Simulation summary

Within PBEsol, tetragonal Ta2WMo2 in I4mm, no. 107 is found to have an elastic stiffness coefficient c33 of 441.5 GPa, an elastic stiffness coefficient c44 of 90.74 GPa, a free-carrier plasma energy averaged over all directions of 7.142 eV, an intraband plasma frequency ωp (E ∥ ab) of 7.422 eV, an ωp ∥ c of 6.547 eV and a direction-averaged ρλ of 7.862 10⁻¹⁶ Ω m².
Within PBEsol, Mo3Ni in Cmmm is found to have a bulk resistivity at room temperature of 14.7 μΩ·cm.
triclinic Bi3AsO4F4 in P1, no. 1 was studied in r2SCAN+D3(BJ), where its computed band gap Eg equals 3.84 eV.
Within PBEsol, orthorhombic Al4NP3 in Amm2, no. 38 ((001) in-plane biaxial strain of +1.5%) is found to have an E(ε) − E(0) of 2.844 meV atom⁻¹ and an average in-plane stress (tensile positive) of 1.804 GPa.
Within r2SCAN, Pt3Cd in Pm-3m is found to have a density of states N(E) averaged over approximately EF ± 0.2 eV of 0.883 states/eV per atom and an average vF of 4.511 10⁵ m/s.
Within MACE-MPA-0 (machine-learned potential), cubic CuNiSb in F-43m, no. 216 is found to have a polycrystalline longitudinal elastic wave velocity vl of 4.013 km/s, a transverse acoustic velocity vT in polycrystalline form of 1.847 km/s and a θD from elastic constants of 243.0 K.
Within MACE-MPA-0 (machine-learned potential), tetragonal NiAg3 in I4/mmm, no. 139 is found to have a volume of 16.2 Å3/atom.
Within PET-MAD-S 1.6 (machine-learned potential), hexagonal NaAlAsH in P63mc, no. 186 (under 6 GPa pressure) (remark: without LO-TO splitting) is found to have a top zone-centre optical mode of 1759 cm-1.